First-principles data

Within HSE06, an interstitial Co atom (Coᵢ) in wurtzite AlN (P6₃mc) (charge -1) (remark: from a small supercell, whose images affect the defect strongly) is found to have a separation between the cobalt atom and each of its 3 nearest nitrogen atoms of 1.95 Å, a Co–N bond-stretching stiffness for each of the 3 N atoms closest to Co of 9.0 eV/Å², a separation between the cobalt atom and each of its 3 nearest aluminum atoms of 2.12 Å, a Co–Al bond-stretching stiffness for each of the 3 Al atoms closest to Co of 10.4 eV/Å², a cobalt–aluminum separation for the 4th to 6th closest neighbouring aluminum atoms of 2.36 Å and a k_stretch(Co–Al) for the 4th–6th nearest Al of 3.5 eV/Å².